Simulation summary

Compound & Functional & Remark & Barrier to pass through the sheet from its deepest site [eV] \\
\hline
lone tin adatom on suspended monolayer 1H-MoTe$_{2}$ with a molybdenum monovacancy & RPBE on r²SCAN+rVV10 geometries & not checked against measurements; leaving the opening costs more & 1.77 \\
one Nb atom on free-standing monolayer 1H-MoSe2 with O in place of one Se of the upper face & HSE06+rVV10 on r²SCAN+rVV10 geometries & not checked against measurements; the highest hop lies on one face, not in the crossing; assumes that the spin changes freely; at its deepest site the atom has taken the place of one Mo, which it pushed off; a lower state that displaces an atom of the sheet isn't counted & 2.19 \\